Computed values

crystal & space group & case & theory & remark & result \\
\hline
nonpolar orthorhombic Pbcn polymorph of HfO$_{2}$ at cation fractions of 6.25% La and 6.25% Ta & - & stress-free, one quasi-random Hf28La2Ta2O64 cell & GGA-PBEsol & not checked against measurements & shortest edge length of the pseudo-cubic unit cell 4.958 Å; b$_{pc}$ (a$_{pc}$ ≤ b$_{pc}$ ≤ c$_{pc}$) 5.199 Å; maximum pseudocubic lattice parameter 5.684 Å \\
Li$_{2}$AgPb & F$\bar{4}$3m & r2SCAN structure & HSE06 + Boltzmann transport with a constant mean free path & the same calculation in r2SCAN missed its lab check & Hall carrier concentration n$_{H}$ at 295 K (from the magnitude of the mean R$_{H}$) 2.62 ×10²² cm⁻³; 295 K Hall mobility per nm of MFP 1.85 cm2/V·s \\
Br-doped SnO$_{2}$ (P42/mnm, 3.12% of O sites substituted, 1.7×10²¹ cm⁻³) & - & periodic array of neutral dopants, at the undoped r2SCAN lattice, site symmetry m, no spin-orbit coupling & r²SCAN & the same calculation in HSE06 missed its lab check; another form is close in energy, and other methods may prefer it & Burstein–Moss shift ΔE$_{BM}$ (undoped host, rigid bands, same electron concentration) 1.818 eV; electron optical mass (pristine host, rigid-band model, same carrier concentration) 0.454 m₀; unscreened plasma energy E$_{p}$ for an equal density of conduction electrons in the frozen band structure of the undoped crystal 2.29 eV \\
splitting of surface-bound Mo(NH$_{2}$)I$_{3}$ into surface-bound Mo(NH$_{2}$)I$_{2}$ and one iodine adatom on the (001) face of beta-Mo$_{2}$N terminated by molybdenum and nitrogen & - & - & RPBE//rev-vdW-DF2 & the program warned about an electronic state; close to its periodic image, so may depend on the cell's size; further bonds break past the saddle; the top lies below the separated reactants or products & activation energy from the adsorbed reactant -0.02 eV \\
clean (100) surface of TiN & - & reaction Hf(NMe2)4 → C8H23HfN4* + H* (by C-H scission, on the surface's metal atoms; Hf(NMe2)4 = tetrakis(dimethylamido)hafnium) at a full inhibitor layer of 3-hexyne (bound by hexyne → C6H9* + ½ H2; 2.8 per nm²), 1.78 nm² cell, gas at 10 Pa & transition-state theory on rev-vdW-DF2//r2SCAN+rVV10 & not checked against measurements; a product has no bond to the surface, and might desorb; assumes that the H is carried off; from a constrained structure, not a true saddle; its electronic state is in doubt; with estimated vibrations & lg(r$_{net}$ / s⁻¹) per site, competing pathways excluded, T = 150 °C -20.9; lg(r$_{net}$ / s⁻¹) per site, competing pathways excluded, T = 250 °C -18.4; lg(r$_{net}$ / s⁻¹) per site, competing pathways excluded, T = 350 °C -16.7 \\
gaseous CoCl2(C2H4) & - & name: dichloro(ethylene)cobalt & ωB97M-V without VV10//ωB97X-D3(BJ) & not checked against measurements & mean static electronic polarizability volume α′ 12.0 Å³ \\
clean Si(001)-2×1 & - & reaction SiHCl3(g) → SiCl3* + H* (dissociative adsorption; SiCl3 goes to the Ge atom and H to the Si atom) at the two atoms of one dimer (bare Si and bare Ge), 2.36 nm² cell & transition-state theory on rev-vdW-DF2//r2SCAN+rVV10 & r2SCAN+rVV10 missed its lab check on barriers & common logarithm of the barrier-crossing frequency per free site, in s⁻¹, from the gas at 1 Torr and 400 °C 0.4; common logarithm of the barrier-crossing frequency per free site, in s⁻¹, from the gas at 1 Torr and 600 °C 0.7; common logarithm of the barrier-crossing frequency per free site, in s⁻¹, from the gas at 1 Torr and 800 °C 0.8; common logarithm of the barrier-crossing frequency per free site, in s⁻¹, from the gas at 1 Torr and 1000 °C 1.0; log10[k(400 °C)/s⁻¹], starting from the adsorbed state 8.6; log10[k(600 °C)/s⁻¹], starting from the adsorbed state 9.3 \\
clean Si(100)-p(2×2) with buckled dimers & - & surface Si atom (bonded to 3 Si, and to In of the adsorbate; 0.2 Å below the adsorbate-free surface's top heavy atom; one of 2 alike) beside intact adsorbed InCl3, coverage 0.85 per nm² & r2SCAN ΔSCF on r2SCAN+rVV10 geometries & its lab check passed, but had no case like this; partly dissociated, with a bond stretched by over 18%; at best metastable, as a reacted form is lower & silicon 2p3/2 ionisation energy referred to the adsorbate-free surface's vacuum level after calibration against a single measured line 104.14 eV; Si 2p3/2 BE shift from the substrate signal -0.11 eV; initial-state contribution to the Si 2p3/2 core-level shift relative to the substrate peak 0.13 eV; Si 2p3/2 core-level shift from the substrate line (final-state part only) -0.24 eV \\
dissociation of adsorbed WO$_{2}$Br$_{2}$ into adsorbed WOBr$_{2}$ and O on W(110) & - & - & harmonic transition-state theory on RPBE//rev-vdW-DF2 & a bond is so stretched that an adsorbate may be little more than its pieces; the barrier may be far too high, as the path may not begin at the reactant's lowest pose; no saddle, as the path falls straight to the products; further bonds break past the saddle & log10 k$_{fwd}$ (s⁻¹) at 200 °C 5.8; log10 k$_{fwd}$ (s⁻¹) at 300 °C 7.0; log10 k$_{fwd}$ (s⁻¹) at 400 °C 7.8 \\
isolated neutral Al–Co atom pair & - & lowest electronic state found, relative to the separate atoms & scalar-relativistic ωB97M-V & not checked against measurements & energy relative to the separated atoms at R = 0.45 Å 951.4 eV; energy relative to the separated atoms at R = 0.5 Å 700.9 eV; energy relative to the separated atoms at R = 0.6 Å 404.7 eV; energy relative to the separated atoms at R = 0.7 Å 246.5 eV; energy relative to the separated atoms at R = 0.8 Å 148.7 eV; energy relative to the separated atoms at R = 0.9 Å 88.82 eV \\
Te-substituted Pca2₁ ZrO$_{2}$, 3.12% of cation sites & - & stress-free, one quasi-random Zr31TeO64 cell, single domain, axis 1 the long one and 3 along the polarization as counted from fluorite & r²SCAN & not checked against measurements & elastic stiffness constant C$_{11}$ 347 GPa; elastic stiffness constant C$_{22}$ 375 GPa; elastic stiffness constant C$_{33}$ 369 GPa; elastic stiffness constant C$_{23}$ 123 GPa; elastic stiffness constant C$_{13}$ 102 GPa; elastic stiffness constant C$_{12}$ 135 GPa \\
parallel bilayer of PtSe2 on HfS2 midway between AbC AbC and AbC BcA stacking & - & sites lettered from the bottom, anions in capitals, strained to a common lattice & rev-vdW-DF2 & not checked against measurements; sensitive to the choice of valence shells & total energy relative to the AbC AbC-stacked bilayer 24.89 meV per unit cell; interlayer spacing d (between the facing atomic planes) 3.123 Å \\
amorphous multicomponent oxide with In, Ga and Zn cations in a mole ratio of 1:1:2 & - & O atom (bonded to 2 In and 1 Ga; 3.22 Å from the defect) at an O vacancy (charge 0; the missing O was bonded to 1 In, 1 Ga and 2 Zn; nearest metals In at 1.5 Å, Zn at 2.2 Å, Zn at 2.3 Å, Ga at 2.7 Å and Zn at 3.5 Å) & LAK on r2SCAN geometries & such values missed their lab check; a learned potential made the glass & ¹⁷O quadrupole coupling constant (C_Q) -4.09 MHz \\
low-density a-InGaZnO$_{4}$ containing one V_O, ρ = 5.24 g cm⁻³ & - & mean over sites & HISS + transition-state theory with r2SCAN prefactors & a learned potential made the glass; not checked against measurements; in r2SCAN it would probably ionise first at most sites; a larger cell would probably lower r2SCAN's barrier at most sites & log10 vacancy hopping rate [s⁻¹], lowest-E$_{a}$ jump, charge 0, 100 °C -9.8; log10 vacancy hopping rate [s⁻¹], lowest-E$_{a}$ jump, charge 0, 250 °C -3.1; log10 vacancy hopping rate [s⁻¹], lowest-E$_{a}$ jump, charge 0, 400 °C 0.7 \\
perovskite-structured CaHfO$_{3}$ & - & (111) film at +2% biaxial strain, space group P21/c & LDA & not checked against measurements & elastic strain energy relative to the stress-free state 35.1 meV per formula unit; mean in-plane stress σ$_{∥}$ (tension positive) 4.4 GPa \\
the gas-phase reaction InF2 → InF + F & - & - & PBE0-D3(BJ) & - & In-F bond distance to the departing ligand in the reactant complex 1.957 Å; total bond order to the leaving ligand (Wiberg-Mayer analysis) 0.69; relaxed force constant (1/compliance constant) of the scissile bond 303 N/m; Σq_Bader over the atoms of the leaving ligand, reactant state -0.70 e; bond snapping energy (electronic, unrelaxed fragments) 253 kJ mol⁻¹ \\
OSiO(a) → SiO(a) + O(a) on CoSi(100)-Co/Si & - & - & rev-vdW-DF2 & this method missed its lab check & activation energy from the adsorbed reactant 0.89 eV \\
second transition state for cleavage of the Si–O bond in the SiO$_{2}$ cluster model Si(OH)$_{2}$F-OSi(OH)$_{3}$ by NH$_{2}$O⁻ in water & - & 3 further explicit waters, etchant at 1 mol/L, associative path; at this point: Si-O breaks & ωB97M-V/SMD//B3LYP-D4 & - & WBI(Si–O_leaving) 0.21; q$_{IAO}$(central Si) 1.94 e; partial charge on the leaving oxygen from intrinsic atomic orbital analysis -1.04 e \\
solid Co(C5Me5)2 & - & molecular crystal, space group Cmce, 2 formula units per primitive cell & PBE0-D4//rev-vdW-DF2 & the same calculation in rev-vdW-DF2 missed its lab check on differences between like compounds; the crystal has an imaginary mode & E$_{sub}$ (no ZPE or thermal corrections) 95.7 kJ mol⁻¹; ΔH$_{sub}$(298 K) 90.7 kJ mol⁻¹; van der Waals (D4) contribution to the static-lattice sublimation energy 111.3 kJ mol⁻¹ \\
w-aluminium nitride & - & Ge-for-N substitution (Ge$_\text{N}$), charge +2, spin 3/2, about C3v symmetry, nucleus: N with 4 Al at 1.84 to 1.91 Å, 3.17 Å from the atom with the most spin, mean of 6 alike & r2SCAN on HSE06 geometries & - & ¹⁴N NQCC 0.26 MHz; local spin population from Voronoi analysis 0.071 electrons \\
tetragonal strontium titanium trioxide & I4/mcm & Sr monovacancy (V$_\text{Sr}$), charge -2 & r²SCAN & - & Bader partial charge q on one oxygen atom lying 2.7 Å from the defect center -1.26 e; O Bader charge (mean of 5 atoms, 2.8 Å from defect centre) -1.26 e; O Bader charge (mean of 6 atoms, 2.9 Å from defect centre) -1.27 e; Ti Bader charge (mean of 4 atoms, 3.3 Å from defect centre) 2.29 e; Sr Bader charge (mean of 6 atoms, 3.9 Å from defect centre) 1.62 e; Bader partial charge q on one oxygen atom lying 4.7 Å from the defect center -1.32 e \\
amorphous multicomponent oxide with In, Ga and Zn cations in a mole ratio of 2:3:1 & - & O atom (bonded to 2 Ga; to 2 Ga and 1 Zn without the defect; 2.67 Å from the defect) at interstitial H (charge -1; as H on metal; nearest metals Ga at 1.6 Å, Zn at 1.7 Å, Ga at 2.5 Å, Ga at 3.0 Å and In at 3.0 Å) & r²SCAN & such values missed their lab check; a learned potential made the glass; usually not the lowest form at this charge; includes a lasting rearrangement of the glass & ¹⁷O quadrupole coupling constant (C_Q) 4.59 MHz; EFG tensor asymmetry 0.81 \\
clean Si-Co-Si trilayer-terminated CoSi$_{2}$(111) & - & Cl atom (in Cl3Ti; bonded to Ti) of reacted TiCl4 (split into Cl3Ti (on Co and Si) and Cl (on Co and Si)), coverage 0.91 per nm² & r2SCAN ΔSCF on r2SCAN+rVV10 geometries & its lab check passed, but had no case like this; other products may be lower & Cl 2p3/2 core-level binding energy (CLBE, Fermi-level reference, aligned to one measured peak) 197.73 eV \\
2D heterojunction of monolayer WSe$_{2}$ and polar α-In$_{2}$Se$_{3}$-structured monolayer In$_{2}$S$_{3}$ & - & 2×2 on √3×√3 cells, rotated by 30°, the polar layer strained to fit, as the polar layer's dipole switches from away from WSe2 to toward it & optB86b-vdW & not checked against measurements; rough, as the gap is nearly or fully closed & ΔE/A 1.23 meV/Å^2; ΔCBO (WSe$_{2}$ CBM − polar-layer CBM) -1.101 eV; change in the site-averaged electrostatic potential difference (WSe$_{2}$ minus polar layer) 1.068 V \\
clean AlAs (110) & - & reaction Mg (adatom) + Al (top layer) → Mg (top layer) + Al (adatom) (an adatom's exchange into the top layer), 1.36 nm² cell & HSE06-D3(BJ)//r2SCAN+rVV10 & not checked against measurements; its electronic state is in doubt & forward reaction barrier, E$_{a}$,fwd 1.69 eV; E$_{a}$,rev 1.14 eV \\
CH$_{3}$I adsorbed on the (111) facet of NiSi$_{2}$ with Si as the terminating layer & - & - & rev-vdW-DF2 & - & r(C–H) within the adsorbate 1.09 Å; r(C–I) within the adsorbate 2.15 Å \\
gaseous TaCl4(OH) & - & name: tetrachloro(hydroxo)tantalum & ωB97M-V without VV10//ωB97X-D3(BJ) & not checked against measurements & mean static electronic polarizability volume α′ 15.7 Å³ \\
amorphous In-Ga-Zn oxide (In:Ga:Zn = 4:1:1) & - & In atom (bonded to 6 O; 3.77 Å from the defect) at an O vacancy holding two H (charge +2; as one H on metal and a hydroxyl; the missing O was bonded to 3 In and 1 Zn; nearest metals Zn at 1.9 Å, In at 2.1 Å, In at 2.2 Å, In at 2.4 Å and In at 3.6 Å) & HSE06 on r2SCAN geometries & such values missed their lab check, which had only other elements; a learned potential made the glass & ¹¹⁵In nuclear quadrupole coupling constant (C_Q) -352 MHz \\
a-SiO$_{2}$ (4.1 OH/nm²) & - & reaction O-H* + Hf(MeCp)2Me2 → O-Hf(MeCp)2Me* + CH4 (Hf(MeCp)2Me2 = dimethylbis(methylcyclopentadienyl)hafnium) at a full inhibitor layer of acetic acid (bound by AcOH + OH* → C2H3O2* + H2O; 3.4 per nm²), less one molecule per cell,, 1.45 nm² cell, gas at 10 Pa & transition-state theory on r2SCAN+rVV10 & not checked against measurements; an unconfirmed saddle; one patch of a glass that a learned potential made; the separated products may be too high; the slab has a lower form; with estimated vibrations & lg(r$_{net}$ / s⁻¹) per site, competing pathways excluded, T = 150 °C -2.6; lg(r$_{net}$ / s⁻¹) per site, competing pathways excluded, T = 250 °C -2.7; lg(r$_{net}$ / s⁻¹) per site, competing pathways excluded, T = 350 °C -2.8 \\
vertical stack of monolayer SnSe$_{2}$ (top) and polar monolayer CuInP$_{2}$Se$_{6}$ (bottom) & - & √3×√3 on 1×1 cells, rotated by 30°, the polar layer strained to fit, the polar layer's dipole towards SnSe2, which lies on its side with the Cu & optB86b-vdW & not checked against measurements & calculated band gap 0.60 eV \\
the reaction SiH2Cl2* → SiH2Cl* + Cl* on Si-terminated Mo5Si3(110) & - & - & rev-vdW-DF2 & this method missed its lab check; it probably has a faster way to split & activation energy from the adsorbed reactant 1.06 eV; apparent activation energy relative to the gas-phase reactant -0.31 eV \\
bare Ir(111) slab & - & C atom (in C6H14NSi; bonded to 3 H and C; one of 4 alike) of reacted SiH3(NiPr2) (split into C6H14NSi (on Ir) and 3 × H (on Ir)), coverage 0.98 per nm² & PBEsol ΔSCF on r2SCAN+rVV10 geometries & its lab check passed, but had no case like this; other products may be lower; the hole is probably overscreened in this small cell; a charge-transfer final state, so the main line may lie higher & C 1s core-level binding energy (CLBE, Fermi-level reference, aligned to one measured peak) 284.67 eV \\